Simulation summary

crystal  symmetry  method  mean distance from the Ga site to its 4 nearest neighbours [Å]
Ga4As3Sb  Cm  DFT (r2SCAN)  2.507
ordered Ga₀.₅Al₀.₅N  Cm, no. 8  DFT (PBEsol)  1.945
Ga₆P₄SbAs  Cm, no. 8  DFT (PBEsol)  2.420
ordered Ga₀.₂₅Al₀.₇₅N  Cm, no. 8  DFT (PBEsol)  1.940
lutetium gallium niobium oxide Lu₄GaNbO₁₀  Cc, no. 9  DFT (PBE)  1.881
Ga₂ZnSe₂Te₂  C2, no. 5  DFT (PBEsol)  2.530